Computed values

According to HSE06, the (100) facet of CsVSe$_{2}$ (cesium vanadium selenide) (C2/c) (t$_{film}$ = 10.5 Å) has a net magnetic moment μ of 0.5 Bohr magnetons per atom.

At the HSE06 level, the (110) surface of CoNiZnGe (F-43m) (8.1 Å film) shows a net magnetic moment μ of 0.4 Bohr magnetons per atom.

At the PBEsol level, the (100) surface of Cr2AlB2 (Cmmm) (7.3 Å film) shows a net magnetic moment μ of 0.3 Bohr magnetons per atom.

According to PBEsol+SOC, FePdOTe(101) surface (P4/nmm) (t$_{film}$ = 3.5 Å) (remark: doubtful: the cells may differ in a second way, such as a distortion that only some of them made, so their differences needn't come from the stated change) has a net magnetic moment μ of 0.9 Bohr magnetons per atom.

At the PBEsol level, the (100) surface of Fe₂ErSi₂ (I4/mmm) (film thickness 7.8 Å) shows a net magnetic moment μ of 1.0 Bohr magnetons per atom.

At the r²SCAN level, VCr3Fe5 (Imm2) (remark: doubtful) shows a net magnetic moment μ of 1.0 Bohr magnetons per atom.

At the r²SCAN level, LaCoRhPt$_{3}$ intermetallic (Imma) (remark: not the ground state) shows a net magnetic moment μ of 0.5 Bohr magnetons per atom.

At the LDA level, a (010)-oriented film of FeCoSi (iron cobalt silicide) (around 7 Å in thickness) shows a net magnetic moment μ of 1.0 Bohr magnetons per atom.